Computed values

compound & system & functional & remark & ⁶⁷Zn NMR quadrupolar coupling parameter C_Q [MHz] \\
\hline
am-InGaZnO4 & Zn atom (bonded to 5 O; to 4 O without the defect; 2.32 Å from the defect) at interstitial H (charge +1; as a hydroxyl; nearest metals Zn at 2.3 Å, Zn at 2.3 Å, Zn at 2.5 Å, In at 2.6 Å and Ga at 2.9 Å) & HSE06 on r2SCAN geometries & such values missed their lab check; a learned potential made the glass & -18.4 \\